Q: What does rev-vdW-DF2 give for adsorbed SiClF₃ on Si-terminated tetragonal MoSi₂(112) (remark: this method missed its lab check)?
A: The adsorbate binding energy (negative = attractive) is -0.28 eV and the formation energy relative to HF(g), SiH₄(g), HCl(g) and H₂(g) is -4.92 eV.

Task: estimate the r²SCAN+rVV10 result for Si_Te in free-standing monolayer 2H-MoTe₂ (remark: a lower bound, as the guest's own compounds aren't counted; not checked against measurements).
Answer: E_form of the neutral defect, Mo-rich, Si reference: diamond-structure bulk 1.24 eV and E_form of the neutral defect, Te-rich, Si reference: diamond-structure bulk 1.58 eV

Task: estimate the r²SCAN+rVV10 result for the band of the Si-Cl stretch of Cl bonded to Si (one mode per cell) at the reacting site before the step SiCl2(g) + Cl* → SiCl3* (at a surface Si atom) on Si(110) with a chemisorbed chlorine overlayer (cell area 1.3 nm²).
Answer: harmonic normal-mode frequency 555 1/cm

Task: estimate the r2SCAN result for an O atom (bonded to 3 Zn at 1.93 to 1.97 Å) in indium zinc oxide (amorphous, 1 In per 1 Zn) (defect-free, melt-quenched sample 1) (remark: such values missed their lab check; a learned potential made the glass).
Answer: ¹⁷O QCC (C_Q) 4.51 MHz and EFG tensor asymmetry 0.56

Task: estimate the r²SCAN-D4//PBE0-D3(BJ) result for the gas-phase reaction RhCp(CO)2 + H2 → RhH(CO)2 + CpH (remark: not checked against measurements; the saddle lies below the separated products; oxidative addition wasn't searched).
Answer: HTS − ΣH(separated reactants) at 298 K, one step 133.8 kJ/mol

Q: What does r²SCAN+rVV10 give for the reaction O-H* + SiMe3(NMe2) → O-SiMe3* + HNMe2 (first ligand exchange) on amorphous SiO₂ surface bearing 4.1 OH groups per nm² (1.45 nm² surface cell) (remark: this method missed its lab check on barriers; a barrierless path may exist; a higher saddle may lie on the way; one patch of a glass that a learned potential made; the saddle covers only a later part of the step)?
A: The energy barrier measured from the start of the path is 0.75 eV, the apparent activation energy (TS relative to the separated reactants) is -0.64 eV, the reverse activation barrier measured from the adsorbed final state is 0.86 eV and the effective energy barrier including the desorption step (largest climb from any state to any later state) is 0.75 eV.

Task: estimate the LAK on r²SCAN geometries result for an O atom (bonded to 2 In and 1 Zn at 1.89 to 2.11 Å) in a-In–Ga–Zn–O with cation ratio In:Ga:Zn = 5:1:6 (defect-free, melt-quenched sample 1) (remark: such values missed their lab check; a learned potential made the glass).
Answer: ¹⁷O QCC (C_Q) 4.15 MHz

Task: estimate the r²SCAN+rVV10//rev-vdW-DF2 result for an adlayer of atomic O on Si-terminated C49-TiSi2(021) (axes a < c < b) (1.36 nm² cell) (remark: not checked against measurements; the surface itself rearranges; lies above a mixture of thinner and denser layers in rev-vdW-DF2).
Answer: average formation energy per adsorbate at a coverage of 9.6 nm⁻², relative to gas-phase O₂ -3.73 eV and average formation energy per adsorbate at a coverage of 11.1 nm⁻², relative to gas-phase O₂ -3.75 eV